Computed values

r2SCAN predicts that Rh3Tc2Li (P-6m2, #187) has a mass per unit volume of 10.28 g cm⁻³, an energy above the lowest-energy combination of other phases of 82 meV per atom, an atomization energy per atom of 5.18 eV per atom and a DOS at EF of 1.03 per eV per atom.
r2SCAN gives MgWB4 (Cmmm) a mass per unit volume of 7.12 g cm⁻³, an energy above the lowest-energy combination of other phases of 140 meV per atom, an atomization energy per atom of 5.91 eV per atom and a DOS at EF of 0.09 per eV per atom.
PBE predicts that CrB-type VB has a mass per unit volume of 5.65 g cm⁻³, an energy above the lowest-energy combination of other phases of -53 meV per atom, an atomization energy per atom of 6.67 eV per atom and a DOS at EF of 0.31 per eV per atom. As measured, it has a density of 5.6 g/cm³ (orthorhombic, theoretical density).
r2SCAN gives Ni4LaGe (P-6m2, #187) a mass per unit volume of 8.38 g cm⁻³, an energy above the lowest-energy combination of other phases of 36 meV per atom, an atomization energy per atom of 4.79 eV per atom and a DOS at EF of 0.47 per eV per atom.